[r2SCAN on HSE06 geometries] β-gallia (C2/m, no. 12), Ti-C pair (Ti_Ga–C_O), charge 0, spin 1/2, on the Ga site with 6 O at a mean 2.00 Å and the O site with 3 Ga at a mean 1.87 Å, about Cs symmetry, nucleus: O with 3 Ga at 1.87 to 2.08 Å and 1 Ti at 2.14 Å, 2.86 Å from the atom with the most spin, mean of 2 alike (remark: this charge is never the stable one): ¹⁷O nuclear quadrupole coupling e²Qq/h = -2.50 MHz, integrated spin magnetization in the atom's Voronoi volume = 0.010 electrons
[PBEsol] bare molybdenum (110) substrate, band of the symmetric Mo-C stretch of CH3 bonded to three Mo (one mode per cell) at the reacting site after the step OMe* → O* + CH3* (earlier: OMe is adsorbed alone), slab model with a cell area of 1.1 nm² (remark: such values missed their lab check in r2SCAN+rVV10; the product may have lower forms): harmonic vibrational frequency = 429 cm-1
[HSE06 on r2SCAN geometries] amorphous In-Ga-Zn oxide (In:Ga:Zn = 2:3:1), Ga atom (bonded to 5 O at 1.84 to 2.11 Å), defect-free, quenched sample 5 (remark: such values missed their lab check; a learned potential made the glass; the sign means little, as η is near 1): ⁷¹Ga quadrupole coupling constant (C_Q) = 6.3 MHz
[HSE06] monoclinic hafnium dioxide, vacancy-W pair (V_Hf–W_Hf), charge -1, spin 1/2, about C1 symmetry, nucleus: O with 4 Hf at 2.12 to 2.25 Å, 2.74 Å from the atom with the most spin (remark: this charge is never the stable one): principal component of A(¹⁷O) with the smallest absolute value = -0.78 MHz, ¹⁷O A-tensor eigenvalue of intermediate magnitude = -0.82 MHz, principal component of A(¹⁷O) with the largest absolute value = -10.5 MHz, core correction A1c to the ¹⁷O Fermi-contact hyperfine coupling = 2.38 MHz
[r2SCAN] a-In–Ga–Zn–O with cation ratio In:Ga:Zn = 1:4:1, O atom (bonded to 3 Ga; 3.34 Å from the defect) at interstitial H (charge -1; as H on metal; nearest metals Ga at 1.7 Å, Zn at 1.9 Å, Ga at 2.5 Å, Ga at 2.6 Å and Ga at 3.2 Å) (remark: such values missed their lab check; a learned potential made the glass; usually not the lowest form at this charge): ¹⁷O C_Q = 6.60 MHz, quadrupolar asymmetry parameter ηQ = 0.27
[HSE06 on r2SCAN geometries] amorphous indium zinc oxide with an atomic In:Zn ratio of 1:5, O atom (bonded to 4 Zn at 1.97 to 2.15 Å), non-defective cell, melt-quench realization 3 (remark: such values missed their lab check; a learned potential made the glass): ¹⁷O C_Q = -3.21 MHz
[optB88-vdW//rev-vdW-DF2] the reaction H2* + Cl* → HCl* + H* on Ni/Si-terminated NiSi(111) precovered with 6.9 Cl per nm², 1.16 nm² cell (remark: not checked against measurements; the layer rearranges into a higher form than its reference, and a lower one may exist): ΔE_rxn (species adsorbed separately) = 0.57 eV
[PBEsol ΔSCF on r2SCAN+rVV10 geometries] α-cristobalite SiO2(101) surface with 4.9 single silanol groups per nm², O atom (in C6H15O6Si; bonded to 2 O) of the adsorbed product of the step O-Si(OEt)3* + O3 → O-Si(OEt)2(OCHMe-OOOH)* (earlier: Si(OEt)4 binds at O-H and loses OEt as EtOH), θ = 0.61 nm⁻² (remark: its lab check passed, but had no case like this; the product may have lower forms; less sure, as electrons probably drifted into a level that the hole pulls down): binding energy Eb of the oxygen 1s level with respect to the vacuum level of the surface without adsorbates (calibrated to one measured line) = 540.98 eV, O 1s binding energy shift relative to the substrate peak = 3.04 eV
[HISS] zinc-blende ZnS (F-43m), Cu on Zn's site, net spin 1 μB at charge 0 and 0 μB at charge -1 (remark: such values missed their lab check): Eem for electron capture at q = 0 (vertical, if radiative) = 2.42 eV, vertical excitation energy from the defect level to the CBM, initial charge state -1 = 2.98 eV, Eem^vert (h⁺ capture, initial q = -1) = 0.94 eV, E_abs for hole photoemission to the valence band from q = 0 (vertical) = 1.51 eV
[r2SCAN] O at the coincidence interface of Cu(111) with β-Si3N4(0001), one solute atom per 0.50 nm², matched at 9:1 surface cells, rotated by 0°, Si3N4 strained by -0.3% and -0.3% (remark: this method missed its lab check; an idealized interface, with no sites tried inside the Si3N4; the fracture surfaces are metastable; the conductor would break within itself first; includes a transfer of charge that parted faces wouldn't have): Rice-Wang strengthening energy per solute atom (positive = strengthening, negative = embrittling), solute remaining on the Si3N4 surface = 1.72 eV, change in work of separation per unit area, solute on the Si3N4 fracture surface = 0.55 J m-2
[r2SCAN] zirconium mononitride (Fm-3m, no. 225), Ru replacing Zr at the metal-centered coherent twin boundary (cations on the twin plane), (111),: Bader charge of Ru at the site nearest the fault plane = -0.03 e, distance between ruthenium and its closest atom, for Ru on the site nearest the fault plane = 2.126 Å, Bader charge of Ru far from the fault = 0.06 e, shortest bond length of Ru in the bulk-like region away from the fault = 2.066 Å, defect relaxation volume away from the fault, in the bulk-like region = 2.4 Å³
[r2SCAN] non-crystalline InGaZnO4 formed by cooling at 270 kelvin per picosecond, Zn atom (neighbours O at 1.93, 1.94 and 2.01 Å; nearest metal Ga at 2.71 Å; 2.25 Å from the defect) at an O vacancy holding one H (charge 0; as H on metal; the missing O was bonded to 1 In, 1 Ga and 1 Zn; nearest metals Ga at 1.3 Å, Zn at 2.2 Å, In at 2.3 Å, In at 3.1 Å and Ga at 3.5 Å) (remark: not checked against measurements; a learned potential made the glass; it may ionize in a larger cell; the isotropic part lacks core polarization; this form is never the stable one in HSE06): a_iso(⁶⁷Zn) = 117 MHz, ⁶⁷Zn hyperfine coupling Axx (smallest-magnitude principal value) = 107 MHz, principal ⁶⁷Zn HFCC (middle in magnitude) = 111 MHz, principal value of A(⁶⁷Zn) with the largest magnitude = 134 MHz
[r2SCAN on r2SCAN+rVV10 geometries] amorphous AlN, reaction Al-N + H2S → Al-SH + H-N of one molecule with one Al-N bond, at one 1.81 Å bond picked for a low transition state and for a low product, with the attacked Al bonded to 4 N, and the leaving N to 4 Al at angles of 86°, 109° and 126° to the bond (remark: barely checked against measurements; a learned potential made the glass; other bonds change too; probably about 0.2 eV too low, to judge by coupled cluster on molecules; the search is unsure in glasses with a metal; the attacked bond doesn't fully break): transition state energy ETS (referenced to the free gas and pristine glass) = 2.30 eV, energy barrier relative to the most stable pre-reaction complex at the bond = 0.59 eV
[LAK on r2SCAN geometries] amorphous In-Ga-Zn oxide (In:Ga:Zn = 1:1:4), Zn atom (bonded to 4 O; 3.37 Å from the defect) at an O vacancy (charge +2; the missing O was bonded to 2 In and 2 Zn; nearest metals Zn at 2.2 Å, Zn at 2.2 Å, Ga at 2.7 Å, In at 2.8 Å and In at 2.9 Å) (remark: such values missed their lab check; a learned potential made the glass): QCC C_Q for Zn-67 = 37.9 MHz
[HSE06 on r2SCAN geometries] amorphous gallium zinc oxide with an atomic Ga:Zn ratio of 1:1, O atom (bonded to 2 Ga and 1 Zn; 3.78 Å from the defect) at an O vacancy holding two H (charge 0; as two H on metals; the missing O was bonded to 2 Ga and 1 Zn; nearest metals Ga at 1.7 Å, Ga at 2.9 Å, Ga at 3.1 Å, Zn at 3.6 Å and Ga at 3.7 Å) (remark: such values missed their lab check; a learned potential made the glass; includes a lasting rearrangement of the glass): ¹⁷O C_Q = 5.44 MHz
[r2SCAN] quartz-type germanium oxide, Si-Al pair (Si_Ge–Al_Ge), charge -1, C1 symmetry, local vibrational mode: the 4th highest of 11, shared by the defect's Al and Si, in a phonon gap (remark: its lab check passed, but had no case like this): isotopic shift Δν in the harmonic approximation (³⁰Si relative to ²⁸Si at the Si atom of the defect) = -5.8 cm-1, ¹⁶O → ¹⁸O isotope shift of the harmonic frequency for an O atom 1.59 Å from the defect Si atom = -8.2 cm-1